formula, system, theory, remark, A(¹³C) principal value (smallest in magnitude) [MHz], A(¹³C) principal value (second largest in magnitude) [MHz], ¹³C hyperfine principal value A_zz (largest in magnitude) [MHz], core-polarization contribution to the ¹³C isotropic hyperfine coupling constant [MHz]
diamond (C), "Co_C, charge 0, spin 1/2, about C2v symmetry, nucleus: C with 4 C at 1.52 to 1.55 Å, 3.91 Å from the atom with the most spin, mean of 2 alike", hybrid DFT (HSE06), -, 20.8, 21.0, 29.4, -2.46
α-Al2O3, "Zn_Al-C_O complex, charge +2, spin 1/2, about C1 symmetry, nucleus: C with 2 O at 1.41 to 1.42 Å, 1 Zn at 2.11 Å and 1 Al at 2.18 Å, part of the defect and with the most spin", hybrid DFT (HSE06), -, 36.9, 39.8, 251, -80.3
zinc-blende SiC, "Vac_C-B_C complex, 3C polytype, charge 0, spin 1/2, about Cs symmetry, nucleus: C with 4 Si at 1.87 to 1.88 Å, 1.87 Å from the atom with the most spin, mean of 2 alike", hybrid DFT (HSE06), -, 15.2, 15.4, 25.7, -3.17
m-ZrO2, "Mg_Zr-C_O complex, charge +1, spin 1/2, on the O site with 3 Zr at a mean 2.09 Å, about C1 symmetry, nucleus: C with 2 O at 1.36 to 1.40 Å, 1 Mg at 2.10 Å and 1 Zr at 2.36 Å, part of the defect and with the most spin", hybrid DFT (HSE06), this charge is never the stable one, 7.72, 11.9, 196, -68.3